| Formula | Symmetry | System | Method | Remark | Overall reaction energy per atom removed [eV] |
|---|---|---|---|---|---|
| F-covered bixbyite Y2O3(111) with 3.1 F atoms per nm² | - | reaction Y* + 3 F* + 2 HI(g) → Y vacancy + YFI2(g) + 2 HF(g) at a top Y atom (originally bonded to 3 O and 3 F), surface unit cell of 1.94 nm² | HSE06-D3(BJ)//r2SCAN+rVV10 | r2SCAN+rVV10 missed its lab check on which materials etch | 8.47 |
| non-crystalline HfF4 | - | reaction Hf* + 4 F* + 4 Zn(C2H5)2(g) → Hf vacancy + Hf(C2H5)4(g) + 4 ZnF(C2H5)(g) at a top Hf atom (originally bonded to 6 F), surface unit cell of 1.39 nm² | RPBE//r2SCAN+rVV10 | r2SCAN+rVV10 missed its lab check on which materials etch; one site of one small amorphous model | 5.72 |
| α-AlF3(01-12) at its sixfold-coordinated site | - | reaction Al* + 3 F* + Hacac(g) → Al vacancy + AlF2(acac)(g) + HF(g) at a top Al atom (originally bonded to 6 F), surface unit cell of 1.92 nm² | rev-vdW-DF2//r2SCAN+rVV10 | r2SCAN+rVV10 missed its lab check on which materials etch | 3.78 |
| ScF3(100) at its sixfold site | - | reaction Sc* + 3 F* + 2 H(Me2amd)(g) → Sc vacancy + ScF(Me2amd)2(g) + 2 HF(g) (Me2amd = N,N'-dimethylacetamidinate) at a top Sc atom (originally bonded to 6 F), 1.62 nm² cell | HSE06-D3(BJ)//r2SCAN+rVV10 | r2SCAN+rVV10 missed its lab check on which materials etch; includes a rearrangement of the surface; the vacancy's form may be peculiar to r2SCAN+rVV10 | 5.34 |
| non-crystalline GaF3 | - | reaction Ga* + 3 F* + 2 NH3(g) → Ga vacancy + GaF3(NH3)2(g) at a top Ga atom (originally bonded to 5 F), surface unit cell of 1.39 nm² | RPBE//r2SCAN+rVV10 | not checked against measurements; one site of one small amorphous model | -0.24 |
| bulk W | Im-3m | etch reaction W(s) + 4 CO(g) → W(CO)4(g) | RPBE//r2SCAN+rVV10 | not checked against measurements | -0.83 |
| bulk ZnCl2 | Pna21 | etch reaction ZnCl2(s) + 2 H2O(g) → Zn(OH)2(g) + 2 HCl(g) | ωB97M-V//r2SCAN+rVV10 | only r2SCAN+rVV10 has a lab check's verdict | 3.55 |
| bulk ZrF4 | C2/c | etch reaction ZrF4(s) + PEt3(g) → ZrF4(PEt3)(g) | r2SCAN+rVV10 | - | 1.60 |
| fluorinated rutile SnO2(110) surface with F coverage of 9.3 nm⁻² | - | reaction Sn* + 4 F* + 2 HI(g) → Sn vacancy + SnF2I2(g) + 2 HF(g) at a top Sn atom (originally bonded to 5 O and 1 F), surface unit cell of 1.29 nm² | rev-vdW-DF2//r2SCAN+rVV10 | r2SCAN+rVV10 missed its lab check on which materials etch; sensitive to the slab's thickness | 3.29 |
| bulk solid phase of Al2O3 | R-3c | etch reaction 1/2 Al2O3(s) + 3 iPrOH(g) → Al(OiPr)3(g) + 1.5 H2O(g) | RPBE//r2SCAN+rVV10 | only r2SCAN+rVV10 has a lab check's verdict | 1.60 |
| SnF4(001) | - | reaction Sn* + 4 F* + CF3COOH(g) → Sn vacancy + SnF3(CF3COO)(g) + HF(g) at a top Sn atom (originally bonded to 6 F), 1.65 nm² cell | HSE06-D3(BJ)//r2SCAN+rVV10 | r2SCAN+rVV10 missed its lab check on which materials etch | 4.02 |
| bulk solid phase of CdF2 | Fm-3m | etch reaction CdF2(s) + 2 HBr(g) → CdBr2(g) + 2 HF(g) | ωB97M-V//r2SCAN+rVV10 | only r2SCAN+rVV10 has a lab check's verdict | 0.97 |
| bulk solid phase of ZnF2 | P42/mnm | etch reaction ZnF2(s) + 2 CH3COOH(g) → Zn(CH3COO)2(g) + 2 HF(g) | rev-vdW-DF2//r2SCAN+rVV10 | only r2SCAN+rVV10 has a lab check's verdict | 1.79 |
| LaCl3 surface with (10-10) orientation | - | reaction La* + 3 Cl* + en(g) → La vacancy + LaCl3(en)(g) (en = ethylenediamine) at a top La atom (originally bonded to 8 Cl), surface unit cell of 1.96 nm² | HSE06-D3(BJ)//r2SCAN+rVV10 | not checked against measurements | 2.98 |
| fluorinated monoclinic HfO2(-111) surface at a F coverage of 18.3 nm⁻² | - | reaction Hf* + 4 F* + 2 Hacnac(g) → Hf vacancy + HfF2(acnac)2(g) + 2 HF(g) (acnac = 4-iminopent-2-en-2-olate) at a top Hf atom (originally bonded to 6 F; already out on the surface, 6.3 Å from its lattice site), surface: rebuilt, cell area: 1.31 nm² | r2SCAN+rVV10 | this method missed its lab check on which materials etch; the surface has many rebuilt forms, and lower ones may exist; the surface is metastable, as it has a lower form | 2.34 |
| Fe(110) slab with an adatom | - | reaction Fe* + 2 HCl(g) + NH3(g) → FeCl2(NH3)(g) + H2(g) at the added Fe atom (originally bonded to 4 Fe), surface unit cell of 1.44 nm² | RPBE//r2SCAN+rVV10 | not checked against measurements | -1.15 |